A surface Ni atom (bonded to H and 5 Si, and to Si of the adsorbate; 0.2 Å above the adsorbate-free surface's top heavy atom) beside reacted SiH3Cl (split into SiH3 (on Ni and Si) and Cl (on Si)) on bare NiSi(010), in the setting Pnma, whose b is the shortest axis (coverage 0.89 per nm²) was studied in PBEsol ΔSCF on r2SCAN+rVV10 geometries (remark: its lab check passed, but had no case like this; the thin slab distorts; the surface is metastable, as it has a lower form; its calibration, in a metal, may not carry over; other products may be lower), where its binding energy Eb of the nickel 2p3/2 level with respect to the Fermi energy after calibration to one experimental line equals 853.16 eV. A surface Ni atom (bonded to 6 Al and 4 Ni, and to C of the adsorbate; 0.1 Å below the adsorbate-free surface's top heavy atom) beside intact adsorbed CF3COOH on clean NiAl(110) surface (areal coverage of 1.08 per square nanometer) was studied in RPBE ΔSCF on r2SCAN+rVV10 geometries (remark: its lab check passed, but had no case like this), where its binding energy Eb of the nickel 2p3/2 level with respect to the Fermi energy after calibration to one experimental line equals 853.06 eV and its Ni 2p3/2 relative binding energy (substrate line set to zero) equals 0.19 eV.